Computed values

When the elementary step HCOOH* → CHOH* + O* on Cl-covered Ru(0001) with 5.9 preadsorbed Cl atoms per nm² (A = 1.02 nm²) is calculated with harmonic transition-state theory on RPBE//rev-vdW-DF2 (remark: an adsorbed state may be short-lived), the log10 of the reverse reaction rate per site in s⁻¹ at unit coverages and 300 °C is 5.7. When the reaction Rh(C2H4)2(acac)* → Rh(CH3C(O)CHC(CH2)O)(C2H4)2* + H* on Rh(111) precovered with 15.9 Si per nm² (1.57 nm² cell, acac: acetylacetonate) is calculated with harmonic transition-state theory on RPBE//rev-vdW-DF2, the log10 of the reverse reaction rate per site in s⁻¹ at unit coverages and 300 °C is 0.0 and the log10 of the reaction probability per gas-surface collision at 300 °C is -27.6. When the reaction NiCp2* → Ni(cyclo[CCHCHCHCH])(Cp)* + H* on Ni/Si-terminated NiSi(010) (axes b < a < c) is calculated with harmonic transition-state theory on optB88-vdW//rev-vdW-DF2 (remark: the same calculation in rev-vdW-DF2 missed its lab check on barriers; an adsorbate's ring lies on the surface, and has nearly left its metal), the log10 of the reverse reaction rate per site in s⁻¹ at unit coverages and 300 °C is -7.4. We ran harmonic transition-state theory on RPBE//rev-vdW-DF2 on the reaction Ru(Me-amd)2(CO)2* → Ru(Me-amd)2(CO)* + CO* on Ru/Si-terminated CsCl-type RuSi(110) (Me-amd: N,N'-dimethylacetamidinate) (remark: the barrier may be too low, as DFT didn't follow the whole path) and found that its log10 of the reverse reaction rate per site in s⁻¹ at unit coverages and 300 °C is -2.2 and its log10 of the reaction probability per gas-surface collision at 300 °C is -21.4. When the reaction SiF* → F* + Si* on Si-terminated tetragonal WSi2(112) precovered with 12.1 O per nm² (A = 1.24 nm²) is calculated with harmonic transition-state theory on RPBE//rev-vdW-DF2 (remark: the surface itself rearranges; the layer rearranges into a higher form than its reference, and a lower one may exist; may include a further rebuilding of the surface), the log10 of the reverse reaction rate per site in s⁻¹ at unit coverages and 300 °C is 4.5. When the reaction AlH(CH3)2* → Al(CH3)2* + H* on Al-terminated θ-CuAl2(001) precovered with 2.2 dmap per nm² (1.83 nm² cell, dmap: 1-dimethylamino-2-propoxide) is calculated with harmonic transition-state theory on optB88-vdW//rev-vdW-DF2 (remark: the same calculation in rev-vdW-DF2 missed its lab check on clean surfaces' barriers; the surface itself rearranges), the log10 of the reverse reaction rate per site in s⁻¹ at unit coverages and 300 °C is 9.5 and the log10 γ (reaction probability per gas-phase collision with the surface, no blocking by the layer, 300 °C) is 0.0.